1. Si (space group Fd3̄m, cubic), B dopant on the Si lattice site at the Shockley partial with 90° between its line and Burgers vector, Burgers vector 1/6⟨112⟩, line along ⟨110⟩, glide plane (111), core structure: glide set, with the single-period reconstruction, one defect per 15.4 Å of line: dielectric-dependent r2SCAN hybrid on r2SCAN geometries (remark: the same calculation in r2SCAN missed its lab check) binding energy to the dislocation (positive if they attract, charge -1) 0.44 eV